Computed values

| formula | space group | functional | atomic volume [Å³ per atom] |
|---|---|---|---|
| rhombohedral Ba2AuO2Br | R-3m | BLYP | 29.1 |